Simulation summary

Compound & Theory & Remark & Result \\
\hline
amorphous indium gallium oxide (2:1 In:Ga) with one O replaced by N & HSE & a learned potential made the glass; not checked against measurements, and a related check on crystals missed; a single hole may be bound too weakly & site-to-site standard deviation of the +1/0 thermodynamic transition level 0.47 eV; site-to-site standard deviation of the 0/-1 thermodynamic transition level 0.28 eV; site-to-site standard deviation of the charge transition level ε(+1/0) relative to the VBM 0.43 eV; site-to-site standard deviation of the charge transition level ε(0/-1) relative to the VBM 0.31 eV \\
reaction Ta(N(CH3)2)5(NH3)* → Ta(N(CH3)2)5* + NH3* on N-terminated ε-TaN(10-11) & optB88-vdW//rev-vdW-DF2 & this method puts whole depositions too far uphill & reaction energy at infinite separation of the adsorbed species -2.31 eV \\